Crystal & Space group & System & Theory & Density of states within about 0.2 eV of the Fermi level [states/eV per atom] \\
\hline
PdNi3Si4 & Pm & +1% biaxial strain in the (001) plane & DFT (PBE) & 0.270 \\